[BEEF-vdW] hexagonal ZrRu3Si2 (space group P6/mmm, No. 191) (remark: without LO-TO splitting): highest Γ-point phonon frequency = 468 1/cm
[PBEsol] CsKOsO4 (space group I-4), on the lattice of CsRbOsO4: ε_s = 5.7
[SevenNet-l3i5 (machine-learned potential)] hexagonal CaPdO3 (space group P6322, No. 182): VRH shear modulus G = 43.22 GPa, Hill-averaged Young's modulus = 112.4 GPa, elastic stiffness coefficient c11 = 120.4 GPa, elastic stiffness coefficient c12 = 58.04 GPa, elastic stiffness coefficient c13 = 61.94 GPa, elastic stiffness coefficient c33 = 301.5 GPa
[PBEsol] orthorhombic NbVWSi6 (space group Fmm2, No. 42): average volume per atom = 13.5 Å³ per atom
[PBEsol] CaHfGeO5 (space group C2/c), +3% biaxial strain in the (001) plane, other dimensions held: frequency of the lowest Γ-point optical mode (negative values denote imaginary frequencies) = 21.03 1/cm, orientationally averaged electronic relative permittivity ε_r,∞ = 3.807, long-wavelength refractive index n_∞ averaged over polarisation directions = 1.951
[GW (G₀W₀@HSE06)] PbCd3Se2Te2 (space group Amm2): theoretical VBM–CBM gap = 1.88 eV
[SevenNet-0+D3(BJ) (machine-learned potential)] downeyite (selenious anhydride), under +1.5% shear between [110] and [001]: frequency of the lowest Γ-point optical mode (negative values denote imaginary frequencies) = 30.40 1/cm
[HSE06] orthorhombic GeSi4C5 (space group Imm2, No. 44): theoretical smallest valence-to-conduction band gap at the same k-point = 2.226 eV
[SevenNet-l3i5+D3(BJ) (machine-learned potential)] cubic calcium monoaluminate (space group Fd-3m, No. 227): compression modulus = 160 GPa
[optB88-vdW] AgPbF6 (space group P-1), on the lattice of AgSnF6: electronic DOS in a window of about ±0.2 eV centered on the Fermi energy = 0.556 states/eV per atom
[MACE-MPA-0 (machine-learned potential)] CdCo3Ge2 (space group P6/mmm): average volume per atom = 14.9 Å³ per atom
[PET-OMAD-S (machine-learned potential)] hexagonal Ga3N2As (space group P63mc, No. 186): ΔH_f = -0.22 eV/atom